SbFeO3 [R3m], ε_[0001] = -1.5%, uniaxial by PBE => calculated bandgap 0.83 eV
SrSn3O4 [Cm] by HSE06@PBE => calculated bandgap 1.41 eV
ScPb2BiO6 [P4/mmm], in the ScPb2NbO6 lattice by HSE06 => calculated bandgap 1.44 eV
CdSnO2 [P4mm], under 2 GPa pressure by HSE06 => calculated bandgap 0.98 eV
Si2GeSn [R3m], ε_[11-20] = -1%, uniaxial by PBEsol => calculated bandgap 0.00 eV
tetragonal NaNbO3 [P4/mbm], -1% biaxial strain in the (110) plane by HSE06@PBE => calculated bandgap 3.54 eV [expt.: unstrained NaNbO3 (orthorhombic perovskite, Pbcm): band gap = 3.45 eV]
Ge3Si [P-4m2] by PBEsol => calculated bandgap 0.35 eV
marcasite ruthenium diphosphide, biaxial ε_∥ = +3%, (100) plane by GW (G0W0 from LDA) => calculated bandgap 0.80 eV [expt.: unstrained RuP2 (Pnnm): optical gap = 0.8 eV (single crystal, 298 K, contains 0.85 wt% Sn from flux, optical absorption edge)]
HfSn3O8 [P-42m] by PBE0 => calculated bandgap 4.10 eV
In4Se3S [P3m1] by HSE06@PBE => calculated bandgap 1.11 eV
Mg2PdAg [P4/mmm] by PBE => calculated bandgap 0.00 eV
CuSbOSe [R3m], under 2 GPa pressure by GLLB-SC => calculated bandgap 1.08 eV
InSc2N3 [P3m1] by GW (G0W0 from PBE) => calculated bandgap 2.56 eV
TiO2 (titanium(IV) oxide) [P42/nmc], in the HfO2 lattice by PBEsol => calculated bandgap 1.73 eV [expt.: unstrained TiO2 (phase not stated): band gap = 3.03 eV (0 K, direct)]
Sr4As2O [I4/mmm] by mBJ => calculated bandgap 1.82 eV
SeO2 [Pmc21] by GW (G0W0 from PBE) => calculated bandgap 5.13 eV
Sc2Y2AlN5 [C2/m] by WC => calculated bandgap 0.23 eV
CoCdO2 [R-3m], in the CoNiO2 lattice by RPBE => calculated bandgap 0.00 eV
Ta2O5 (ditantalum pentoxide) [Cmmm], biaxial ε_∥ = -2%, (100) plane by HSE06@PBE => calculated bandgap 3.94 eV [expt.: unstrained Ta2O5 (phase not stated): band gap = 4.0 eV]
TaNb3C2N2 [Pmm2], +1.5% biaxial strain in the (001) plane by LAK => calculated bandgap 0.00 eV
YSc3AlN5 [Cm], biaxial ε_∥ = +1%, (010) plane by WC => calculated bandgap 0.33 eV
Ga2Te3 (gallium sesquitelluride) [R-3m] by rSCAN => calculated bandgap 0.00 eV [expt.: Ga2Te3 (F-43m): band gap = 1.1 eV (298 K)]
HfTiS2Se2, ultrathin sheet, in-plane strain: +1.6%, biaxial by LDA => calculated bandgap 0.21 eV
Mg3Pb5S7Se [R3m] by PBE0 => calculated bandgap 1.01 eV